Simulation summary

Ti2N [P4_2/mnm], dissolved Na, rich limits set by the pure elements or spontaneous vacancies, ignoring other compounds | RPBE on r2SCAN geometries (remark: the same calculation in r2SCAN missed its lab check) | activation energy for Ti-vacancy-mediated diffusion at equilibrium under Ti-rich conditions, referenced to the most stable site: 5.37 eV | equilibrium activation energy for diffusion by the Ti vacancy mechanism, relative to its most stable site (N-rich limit): 3.60 eV
TiN [Fm-3m], dissolved Sb, rich limits set by the pure elements or spontaneous vacancies, ignoring other compounds | r2SCAN (remark: this method missed its lab check) | activation energy for Ti-vacancy-mediated diffusion at equilibrium under Ti-rich conditions, referenced to the most stable site: 5.60 eV | equilibrium activation energy for diffusion by the N vacancy mechanism, relative to its most stable site (Ti-rich limit): 3.67 eV | equilibrium activation energy for diffusion by the Ti vacancy mechanism, relative to its most stable site (N-rich limit): 3.39 eV | activation energy for N-vacancy-mediated diffusion at equilibrium under N-rich conditions, referenced to the most stable site: 10.32 eV
Ti5Si3 [P6_3/mcm], dissolved Cd, rich limits set by the pure elements or spontaneous vacancies, ignoring other compounds | r2SCAN (remark: this method missed its lab check; this route is in doubt) | activation energy for Ti-vacancy-mediated diffusion at equilibrium under Ti-rich conditions, referenced to the most stable site: 6.60 eV | equilibrium activation energy for diffusion by the Ti vacancy mechanism, relative to its most stable site (Si-rich limit): 4.11 eV